Computed values

Crystal & Space group & System & Functional & Remark & Result & measured \\
\hline
full-Heusler TiCo$_{2}$Si & - & (110) slab, d$_{slab}$ = 6.0 Å & DFT-r2SCAN & - & surface energy per unit area 2.44 J/m^2 & - \\
TiBi$_{2}$ & Fddd & (010) slab, d$_{slab}$ = 10.1 Å & DFT-PBEsol & - & surface energy per unit area 0.88 J/m^2 & - \\
WTiSiC$_{3}$ & P3m1 & (11$\bar{2}$0) slab, d$_{slab}$ = 4.7 Å & DFT-PBEsol & - & ionization potential 4.54 eV & - \\
In$_{4}$Ga$_{3}$N$_{7}$ & R3m & - & r²SCAN+rVV10 & - & computed largest energy gap near the Fermi level 0.267 eV; computed E$_{LUMO}$ − E$_{HOMO}$ 0.267 eV & - \\
barium manganese tungstate & I4/mmm & S replacing O, on 1 of 18 sublattice sites & DFT-HSE06 & not the ground state & computed largest energy gap near the Fermi level 1.846 eV; computed E$_{LUMO}$ − E$_{HOMO}$ 1.846 eV; total magnetic moment per cell 15 Bohr magnetons; maximum local spin moment 4.301 Bohr magnetons & - \\
Sc$_{3}$Ga$_{2}$N$_{5}$ & Immm & (010) slab, d$_{slab}$ = 8.9 Å & r²SCAN+SOC & - & electron affinity 2.96 eV & - \\
La$_{2}$Ni & C2/m & - & DFT-PBEsol & - & Debye temperature Θ$_{D}$ from the average sound velocity 163.2 K & - \\
Ge5Si7 & Pmm2 & - & DFT-HSE06 & - & computed largest energy gap near the Fermi level 0.976 eV; computed E$_{LUMO}$ − E$_{HOMO}$ 0.976 eV & - \\
W$_{3}$GeSi$_{5}$ & Fmm2 & - & PET-OMat-S (machine-learned potential) & - & enthalpy of formation -0.25 eV atom⁻¹ & - \\
HfCrFeAl & F-43m & (110) surface, 8.6 Å film & DFT-PBEsol & - & computed E$_{g}$ 0.00 eV & - \\
GeBi4Se7 & P-3m1 & Br substituting for Se (site 1 of 4), 1 in 21 & DFT (LDA) & doubtful: it includes the strain energy of another functional's geometry & substitution energy -0.29 eV & - \\
MoReSe4 & Pmmn & - & HSE06+D3(BJ) & doubtful: it includes the strain energy of another functional's geometry & enthalpy of formation -0.44 eV atom⁻¹ & - \\
UBiTe & P4/nmm & (101) surface, 7.8 Å film & DFT-r2SCAN & - & magnetization M 0.99 Bohr magnetons per atom & - \\
InScN$_{2}$ & Pmc2$_{1}$ & $\mathrm{V_{Sc}}$ (q = 0) defect, 32-site supercell, all Δμ = 0 relative to the elemental phases & PET-OMat-S (machine-learned potential) & - & formation energy E$_{f}$ 9.85 eV & - \\
Mn3Si & Fm-3m & - & mBEEF & - & average DOS within approximately ±0.4 eV of the Fermi level 0.635 states/eV per atom; DOS spin polarization near E$_{F}$ -46.05 %; maximum local spin moment 1.612 Bohr magnetons & ordered moment 1.72 μB (D0_3, for Mn, 4.2 K, C site) \\
CaRhIrSn$_{2}$ & P4/nmm & (100) slab, d$_{slab}$ = 8.8 Å & DFT-PBEsol & - & work function 4.11 eV & - \\
MoW$_{2}$O$_{8}$ & Amm2 & $\mathrm{N_{O}}$ defect (site 2 of 6), 12.5% N-doped & DFT (LDA) & - & average DOS within approximately ±0.4 eV of the Fermi level 0.127 states/eV per atom & - \\
WGaSe$_{4}$ & C2/m & - & PET-OMat-S+D3(BJ) (machine-learned potential) & - & bulk modulus B$_{0}$ 62 GPa & - \\
Mg3MoN3 & Cmcm & (001) surface, 6.7 Å film & DFT-r2SCAN & - & average DOS within approximately ±0.2 eV of the Fermi level 0.237 states/eV per atom & - \\
Zn$_{3}$SSe$_{2}$ & Cc & (010) slab, d$_{slab}$ = 5.9 Å & DFT-HSE06 & - & computed E$_{g}$ 3.04 eV & - \\
Ba2GaAsP & Pmmn & - & r²SCAN+SOC & doubtful: it includes the strain energy of another functional's geometry & enthalpy of formation -1.05 eV atom⁻¹ & - \\
Ga$_{2}$GeTe & I$\bar{4}$2d & - & DFT-HSE06 & - & volume per atom 26.8 Å3/atom & - \\
Ir3SeSTe4 & Cm & - & LAK & - & average DOS within approximately ±0.4 eV of the Fermi level 0.180 states/eV per atom & - \\
LaTi$_{2}$Ir$_{2}$ & I4/mmm & $\mathrm{Ir_{Ti}}$ (q = 0) defect, 25-site supercell, all Δμ = 0 relative to the elemental phases & DFT-HSE06 & doubtful: it includes the strain energy of another functional's geometry & formation energy E$_{f}$ 0.87 eV & - \\